Calculated properties

With r2SCAN on r2SCAN+rVV10 geometries, we obtain for a surface Ta atom (bonded to 10 Ta, and to Ti of the adsorbate; 0.3 Å below the adsorbate-free surface's top heavy atom) beside the adsorbed product of the step TiCl3* → TiCl2* + Cl* (earlier: TiCl4 dissociates at its bond to Cl) on bare Ta(110) (coverage 0.81 per nm²) (remark: may be in another magnetic state; the product may have lower forms) a Bader charge of Ta (ground state) of -0.36 e and a Bader charge of Ta (with the core hole, counting its charge) of -1.07 e.
Calculations on a surface Ta atom (bonded to 5 O, and to O of the adsorbate; 3.7 Å below the adsorbate-free surface's top heavy atom) beside intact adsorbed acetic acid on am-Ta2O5 with a surface OH concentration of 4.7 per nm² (adsorbed at a surface density of 0.79 × 10¹⁴ per cm²) with r2SCAN on r2SCAN+rVV10 geometries (remark: one small patch, and a learned potential made the glass; the surface is metastable, as it has a lower form; at best metastable, as a reacted form is lower) yield a Bader charge of Ta (ground state) of 2.94 e and a Bader charge of Ta (with the core hole, counting its charge) of 2.83 e.